{"compound": "Ca3SiO", "space_group": "Pm-3m", "method": "r2SCAN+rVV10", "bulk modulus K [GPa]": 68}
{"compound": "orthorhombic Cu4NiZn", "space_group": "Cmmm, orthorhombic", "method": "r²SCAN", "bulk modulus K [GPa]": 165}
{"compound": "monoclinic SbTe2", "space_group": "C2/m, monoclinic", "method": "r2SCAN+rVV10", "bulk modulus K [GPa]": 20}
{"compound": "orthorhombic BiCuTe2", "space_group": "Pnma, orthorhombic", "method": "r2SCAN+D4", "bulk modulus K [GPa]": 40}
{"compound": "rhombohedral As3CoMn2", "space_group": "R-3m, rhombohedral", "method": "r²SCAN", "bulk modulus K [GPa]": 104}
{"compound": "monoclinic As4Os5S6", "space_group": "P21/c, monoclinic", "method": "r²SCAN", "bulk modulus K [GPa]": 178}
{"compound": "trigonal Bi2NiPd4Te4", "space_group": "P3m1, trigonal", "method": "r²SCAN", "bulk modulus K [GPa]": 69}
{"compound": "orthorhombic CdIn2S8Zr2", "space_group": "Imm2, orthorhombic", "method": "r2SCAN+rVV10", "bulk modulus K [GPa]": 56}
{"compound": "Zr7C2N6", "space_group": "P4332", "method": "PBEsol", "bulk modulus K [GPa]": 226}
{"compound": "orthorhombic Ag2BF6", "space_group": "Pmc21, orthorhombic", "method": "r²SCAN", "bulk modulus K [GPa]": 45}
{"compound": "IrPd12Pt12Cu7", "space_group": "P4/mmm", "method": "r²SCAN", "bulk modulus K [GPa]": 215}
{"compound": "LiGdHg22Cd8S32", "space_group": "P-42m", "method": "r2SCAN+rVV10", "bulk modulus K [GPa]": 59}